DFT results

With PBEsol, we obtain for Y3Pt2Ga9 [Immm] (+1% biaxial strain in the (100) plane) a calculated Eg of 0.00 eV.
Calculations on LiPd2Tl [I4/mmm] with PBE yield a calculated Eg of 0.00 eV.
Experiment gives Ga2Se3 (phase not stated) at ambient pressure a band gap of 1.9 eV. Calculations on gallium(III) selenide [No. 178] (at 3 GPa) with HSE06@PBE yield a calculated Eg of 2.08 eV.
With r2SCAN, we obtain for WTiP₂Cl₂ [No. 187] a calculated Eg of 0.00 eV.
With LDA, we obtain for SnSiO₄ [No. 113] a calculated Eg of 1.46 eV.
Calculations on In₂PI [No. 160] (at 2 GPa) with HSE06@PBE yield a calculated Eg of 0.88 eV.
Calculations on CsRbHfCl₆ [No. 216] with r2SCAN yield a calculated Eg of 4.66 eV.
With HSEsol, we obtain for zirconium germanate [No. 65] a calculated Eg of 3.01 eV.
Calculations on YBi₂FeO₆ [No. 146] (using the LaBi₂FeO₆ cell parameters) with PBE0 yield a calculated Eg of 4.07 eV.
Calculations on CdMg₃F₈ [No. 12] with HSE06@PBE yield a calculated Eg of 7.43 eV.
With PW91, we obtain for AgGeF₆ [No. 2] a calculated Eg of 0.00 eV.
With PBE, we obtain for MnFe [No. 123] (under biaxial strain of -1.5% in the (100) plane) (remark: doubtful) a calculated Eg of 0.00 eV.